DFT results

NiPr₄Sb₄ (space group P4̄3m) was studied in r2SCAN (remark: 4f moments left out), where its magnetic moment equals 0.0 μB per atom.
Within r2SCAN, TaHfSrKN₄ (space group P2/m) is found to have a magnetic moment of 0.0 μB per atom.
Sn₈PdSrBa₆O₂₄ (space group Pmm2) was studied in r2SCANh, where its magnetic moment equals 0.0 μB per atom.
NaGe₃P₃ (space group Pnma) was studied in r2SCAN+rVV10, where its magnetic moment equals 0.0 μB per atom.